## beta-Si3N4 (P63/m), C on Si's site next to O on N's site, charge +1, Cs symmetry
PBEsol at r²SCAN's lattice results
average distance between the defect C atom and 3 neighboring N atoms: 1.392 Å
average distance between the defect O atom and 2 neighboring Si atoms: 1.651 Å